GGA-PBEsol gives intermetallic TaIrCo2 (P4/mmm) an a-axis length of 3.717 Å and a lattice parameter c of 3.665 Å.

GGA-PBE gives nitrogen substituting for oxygen in lithium palladium oxide Li2PdO2 (Immm) (4.17% N substitution) an a-axis length of 3.024 Å, a b-axis lattice constant of 3.799 Å, a lattice parameter c of 9.287 Å, a mean distance between the dopant and its 6 nearest neighbours of 2.059 Å and a relative change in mean atomic volume of 0.362 %.

GGA-PBEsol gives cerium substituting for scandium (site 2 of 2) in scandium gallium aluminum oxide Sc2GaAlO6 (R3) (substituted fraction x = 1/8) an a-axis length of 5.154 Å, a lattice parameter c of 13.78 Å, a mean distance between the dopant and its 6 nearest neighbours of 2.338 Å and a relative change in mean atomic volume of 2.326 %.

GGA-PBEsol gives intermetallic LiIn (Pm-3m) an a-axis length of 3.340 Å.

GGA-PBEsol gives Pb2TeS (P4/mmm) an a-axis length of 4.370 Å, a lattice parameter c of 6.212 Å, a density of 8.035 g/cm3, a mean nearest-neighbour distance of 3.090 Å and a minimum atomic pair distance r_min of 3.090 Å.

LDA gives Hf3CN2 (P-3m1) an a-axis length of 3.189 Å and a lattice parameter c of 7.789 Å.

GGA-PBEsol predicts that a slab cut parallel to the (001) plane of TaSi2 (tantalum disilicide) (~8 Å thick) has an a-axis length of 3.259 Å, a mean nearest-neighbour distance of 2.545 Å and a geometric thickness (center to center of the outermost atoms) of 6.327 Å.

GGA-PBEsol predicts that Mg2AsCl (P3m1) (with -1.2% equibiaxial strain parallel to (0001) in the ordered crystal's frame) has an a-axis length of 3.984 Å and a lattice parameter c of 6.533 Å.